First-principles data

- BaCuIn$_{5}$ (space group P4/mmm, #123): r²SCAN formation energy -0.2 eV/atom
- BaSr2Zn (space group I4/mmm): BEEF-vdW formation energy -0.1 eV/atom
- Sr$_{2}$AgAs (space group R$\bar{3}$m, #166): GGA-PBEsol formation energy -0.6 eV/atom
- Sn$_{2}$PtS$_{6}$ (space group P$\bar{3}$m1, #164): rev-vdW-DF2 formation energy -0.5 eV/atom
- In4BSb5 (space group R3m): r²SCAN formation energy 0.1 eV/atom
- LiTlC (space group F$\bar{4}$3m, #216): RPA@r²SCAN formation energy 0.7 eV/atom
- Sc$_{5}$AlN$_{6}$ (space group P2/m, #10): AM05 (remark: doubtful: it includes the strain energy of another functional's geometry) formation energy -1.8 eV/atom
- CdCN$_{2}$ (space group R$\bar{3}$m, #166): r²SCAN formation energy 0.0 eV/atom
- CuInSiTe$_{4}$ (space group I$\bar{4}$, #82): SevenNet-0 (machine-learned potential) formation energy -0.2 eV/atom
- InAu$_{2}$Bi (space group Pmmn, #59): r²SCAN formation energy -0.2 eV/atom
- MnCoF$_{6}$ (space group R$\bar{3}$, #148): GGA-PBEsol (remark: not the ground state) formation energy -2.1 eV/atom
- LuTi2InC (space group P4/mmm): SOGGA formation energy -0.5 eV/atom
- Hf$_{3}$Ti$_{5}$In$_{2}$ (space group C2, #5): r²SCAN formation energy -0.1 eV/atom
- BaSe2S (space group P-421m): HSE formation energy -1.1 eV/atom
- AuInPd (space group R$\bar{3}$m, #166): DFT-LDA (remark: doubtful: it includes the strain energy of another functional's geometry) formation energy -0.2 eV/atom
- TiAgAl2 (space group P-6m2): PET-OMAD-S (machine-learned potential) formation energy -0.2 eV/atom
- KNaCa$_{2}$I$_{2}$Br$_{4}$ (space group Amm2, #38): GGA-PBEsol formation energy -1.9 eV/atom
- AlNbO$_{4}$ (space group F$\bar{4}$3m, #216): RPA@r²SCAN formation energy -2.9 eV/atom
- Au$_{2}$ZnSiS$_{2}$Te$_{2}$ (space group C2, #5): r²SCAN formation energy -0.3 eV/atom
- BaSrInAsO6 (space group F-43m): HSE formation energy -2.1 eV/atom
- ZrAlC$_{2}$ (space group P4/mmm, #123): r²SCAN-L formation energy -0.1 eV/atom
- Pb$_{2}$TeBr$_{2}$ (space group R$\bar{3}$m, #166): r²SCAN+rVV10 formation energy -0.9 eV/atom
- AlB$_{3}$P$_{2}$As$_{2}$ (space group P3m1, #156): GGA-PBEsol formation energy -0.1 eV/atom
- CuInZrSe$_{3}$ (space group P2$_{1}$/m, #11): optB88-vdW (remark: doubtful: it includes the strain energy of another functional's geometry) formation energy -0.9 eV/atom